At the HSE level, Hf on the Ga site (HfGa) in zincblende gallium monoarsenide (F4̄3m) (charge 0, spin 1/2, about D2 symmetry, nucleus: As with 3 Ga at 2.45 to 2.46 Å and 1 Hf at 2.58 Å, 2.58 Å from the atom with the most spin, mean of 4 alike) (remark: the isotropic part lacks core polarization; in a test radical the isotropic part was over 25% off the all-electron value) shows a principal ⁷⁵As hyperfine value (smallest in size) of -40.8 MHz, a principal ⁷⁵As hyperfine value (middle in size) of -45.9 MHz and a principal ⁷⁵As hyperfine value (largest in size) of -49.3 MHz.